ordered In$_{0.2}$Ga$_{0.4}$Al$_{0.4}$Sb (Imm2) was studied in DFT (PBEsol), where its harmonic mean of the directional hole effective masses equals 0.078 mₑ, its shear modulus (VRH average) equals 27.79 GPa, its Hill-averaged Young's modulus equals 70.45 GPa, its ν (Hill average) equals 0.268 and its hardness (Vickers, empirical estimate) equals 4.196 GPa. Within optB88-vdW, CaP$_2$N$_4$ (Cc) is found to have a harmonic mean of the directional hole effective masses of 1.203 mₑ. intermetallic AgAuIn$_2$Bi$_2$ (F222) was studied in r2SCAN+SOC, where its formation energy per atom equals 0.04 eV per atom. Within r2SCAN meta-GGA, La$_3$O$_4$Br (P4/mmm) is found to have a lowest ω$_{opt}$(Γ) (< 0 if imaginary) of 30.28 cm-1, an average high-frequency dielectric constant of 4.076, a directionally averaged long-wavelength refractive index of 2.019 and a n$_e$ − n$_o$ of -0.156. La2MnZnN (P4/mmm) was studied in rMGGAC, where its magnetic moment per atom equals 0.00 μ_B/atom. Within DFT (PBEsol), the scandium gallium gold oxide ScGaAu$_2$O$_6$ (P2/m) (remark: without LO-TO splitting) is found to have a highest Γ-point phonon frequency of 784 cm-1. Within DFT (PBEsol), ordered In$_{0.4}$Ga$_{0.6}$As (I$\bar{4}$m2) is found to have a cell volume per atom of 24.8 Å3/atom. the titanium tin platinum sulfide TiSnPtS$_6$ (R3) was studied in SevenNet-0+D3(BJ) (machine-learned potential) (remark: doubtful: it relaxed to a cell whose proportions differ from the given one's by over 8%), where its bulk modulus K equals 43 GPa.